DFT results

Formula; Symmetry; System; Method; Remark; Result
MoNi4; I4/m; (101) surface, 6.0 Å film; r2SCAN+SOC; -; work function 4.79 eV
BaSnCuSe3; P21/m; (010) surface, 8.3 Å film; PBEsol; -; theoretical smallest valence-to-conduction band gap at the same k-point 0.534 eV
BaCa3Se4; P4/mmm; neutral Ca vacancy (site 2 of 2), 32-atom cell, from the pure elements; r2SCAN; -; formation energy E_f 6.93 eV
Mo2SeTe3; Cm; -; HSE06; -; theoretical band gap 1.18 eV
Sc3HfSn2C2; P3m1; neutral Sc_Hf center, 32-atom supercell; PBEsol; -; DOS near EF (about ±0.4 eV) 0.343 states/eV per atom
Sr2SeBr2; R-3m; -; PET-OMat-S+D3(BJ) (machine-learned potential); without LO-TO splitting; ω_max(Γ) 174 cm⁻¹
MnCoGe; P63/mmc; V substituting for Mn, 25% V; LDA; -; "DOS near EF (about ±0.4 eV) 0.930 states/eV per atom; DOS spin polarization near EF -11.94 %; net μ_spin per cell 7.111 Bohr magnetons; largest local magnetic moment (spin contribution) 2.247 Bohr magnetons"
Nb2In5; -; film, in (100) orientation,, around 10 angstroms thick, outermost indium swapped out for gallium; HSEsol; -; DOS near EF (about ±0.2 eV) 0.524 states/eV per atom
Y3AsS2 (11-20); P-3m1; thickness t = 9.8 Å; HSE06; -; DOS near EF (about ±0.2 eV) 0.480 states/eV per atom
Bi2Ge3O9; P63/m; Ga_Ge center, substituted fraction x = 1/6; HSE06; doubtful; "net μ_spin per cell 0.000 Bohr magnetons; largest local magnetic moment (spin contribution) 0.000 Bohr magnetons"
CdZnI4; P-4m2; Te_I center (next to 2 Cd), substituted fraction x = 1/16; HSE06+D3(BJ); -; "theoretical largest eigenvalue gap in the neighborhood of the Fermi level 1.442 eV; theoretical highest occupied to lowest unoccupied eigenvalue gap 1.133 eV; net μ_spin per cell 1 Bohr magnetons; largest local magnetic moment (spin contribution) 0.606 Bohr magnetons"
Cs2RbGaF6; Fm-3m; -; rev-vdW-DF2; -; theoretical smallest valence-to-conduction band gap at the same k-point 6.051 eV
HfPdNiAl (10-10); P63mc; thickness t = 10.8 Å; r2SCAN; -; DOS near EF (about ±0.2 eV) 0.513 states/eV per atom
AgNCO; P21/m; As_O center, substituted fraction x = 1/8; r2SCAN+D3(BJ); -; "a-axis length 3.365 Å; b-axis lattice constant 6.452 Å; unit-cell parameter c 5.514 Å; avg. dopant–NN distance 1.813 Å; relative change in volume per atom 5.331 %"
Ca5Ge3; I4/mcm; neutral V_Ca center (4-fold site), supercell size: 32 atoms, chemical potential limit: Ge-rich; r2SCAN; -; formation energy E_f 1.04 eV
Pd3Sb2; Ibam; -; r2SCAN; -; "a-axis length 6.602 Å; b-axis lattice constant 10.91 Å; unit-cell parameter c 5.314 Å"
Ca4Cd3HgGe4; I-42m; -; LDA; -; DOS near EF (about ±0.4 eV) 0.294 states/eV per atom
Sn6Te5; C2/m; -; r2SCAN; -; average volume per atom 32.2 Å3/atom
LiTaO3; Cmcm; Mo substituting for Ta, 1 in 6; r2SCAN+rVV10; -; "net μ_spin per cell 1 Bohr magnetons; largest local magnetic moment (spin contribution) 0.842 Bohr magnetons"
CBiO3; R-3m; -; r2SCAN+D3(BJ); -; average volume per atom 13.5 Å3/atom
Hf5SnSb2; C2/c; Ge_Sn center, substituted fraction x = 1/4; r2SCAN; -; ΔE_sub -0.86 eV
KAlS2; C2/c; -; MVS; -; median optical transition energy 8.329 eV
In4GaAs5; I-4; (100) surface, 14.2 Å film; WC; -; E_vac − E_VBM 4.52 eV
Sb2Te3; -; Cl_Te center (3-fold site) in a sheet, substituted fraction x = 1/36; r2SCAN; -; "a-axis length 4.314 Å; vertical distance between the top and bottom atoms 7.368 Å; ⟨dNN⟩ (dopant site, 3-fold coordination) 2.983 Å; change in the in-plane area per atom 0.852 %"
Fr5HF4; I4/m; neutral V_Fr center (next to 4 F and 2 H), 30-atom supercell; HLE16; -; "net μ_spin per cell 1.003 Bohr magnetons; largest local magnetic moment (spin contribution) 0.178 Bohr magnetons"
VW2Cr3 (101); P4/mmm; thickness t = 11.2 Å; r2SCAN; -; "avg. NN distance rNN 2.490 Å; film thickness t from the outermost nuclear positions 10.04 Å; minimum nearest-neighbour distance 2.385 Å"
spinel CdIn2O4; Fd-3m; Sb_In center, substituted fraction x = 1/8; PBEsol; -; "theoretical largest eigenvalue gap in the neighborhood of the Fermi level 0.491 eV; theoretical highest occupied to lowest unoccupied eigenvalue gap 0.000 eV"
MgLa2P2 (101); P4/mbm; thickness t = 10.6 Å; HSE12s; doubtful: the gap is so narrow that the bands may be crossed or inverted; theoretical band gap 0.06 eV
HoB12 (001); Fm-3m; thickness t = 3.7 Å; PBEsol; -; magnetic moment per atom 0.30 μ_B/atom
Ti3Cr2N5; Immm; (001) surface, 7.3 Å film; PBEsol; -; work function 3.50 eV
Sc2GaAl2N5; Imm2; neutral Ga_i center, vs. pure elements, 50 atoms/cell; HSE06; doubtful: it includes the strain energy of another functional's geometry; formation energy E_f 6.77 eV
Ba3Sn2 (100); P43212; thickness t = 13.1 Å; LDA; -; work function 2.77 eV